## w-AlN, titanium–hydrogen defect pair (Ti_Al–Hᵢ), charge -1, spin 1/2, about Cs symmetry, nucleus: Al with 4 N at 1.86 to 1.90 Å, 3.13 Å from the atom with the most spin
PBEsol on HSE06 geometries results
aluminum-27 nuclear quadrupole coupling eQV_zz/h: -1.43 MHz
Voronoi spin population of the atom: 0.009 electrons